Computed values

cubic Ir (Fm-3m, no. 225), Pt solute substituting for Ir at the edge dislocation with Burgers vector 1/2⟨110⟩, 1/2⟨110⟩(111) slip system, dislocation line along ⟨112⟩, one defect every 9.4 Å along the dislocation by PBEsol (remark: the same calculation in r2SCAN missed its lab check in other metals) => binding energy to the dislocation (positive = attractive) 0.34 eV
S substituting for Al at the Σ3 (111)[1-10] symmetric tilt grain boundary in CsCl-type RuAl, one solute atom per 0.62 nm² by r²SCAN (remark: not checked against measurements; the fracture surfaces are metastable) => Rice-Wang change in cleavage work per impurity atom (negative when embrittling), impurity at its minimum-energy site on either cleaved surface -2.00 eV, change in the Griffith work of interfacial separation due to the solute (most stable site on either fracture surface) -0.52 J/m^2, free-surface segregation energy ΔE<sub>seg</sub>^FS in RuAl, relative to the solute on a substitutional bulk site, for the most stable site on either fracture surface (negative = segregation favored) -2.52 eV